Mn2Cl2BrI (Cm), neutral I vacancy, 24-atom cell | r2SCAN+rVV10 | mean outward shift of the defect site's first shell of neighbours: 0.345 Å | largest shift of a host atom: 0.515 Å
monoclinic AlB5P5As (Pm), neutral phosphorus vacancy (site 2 of 5), 24 atoms/cell | r2SCAN (remark: doubtful: the cell, or its vacuum, may be too small for this result) | mean outward shift of the defect site's first shell of neighbours: 0.715 Å | largest shift of a host atom: 0.852 Å